{"compound": "a-InGaZnO4 (cooling rate 3 K/ps)", "system": "O atom (bonded to 1 Ga and 3 Zn; 3.46 Å from the defect) at an O vacancy holding two H (charge +2; as one H on metal and a hydroxyl; the missing O was bonded to 2 In and 1 Zn; nearest metals In at 2.1 Å, Zn at 2.1 Å, In at 2.2 Å, Ga at 2.9 Å and Zn at 3.4 Å)", "method": "r2SCAN", "remark": "such values missed their lab check; a learned potential made the glass; the sign means little, as η is near 1", "¹⁷O quadrupole coupling C_Q (eQV_zz/h) [MHz]": 3.71, "quadrupolar asymmetry": 0.99}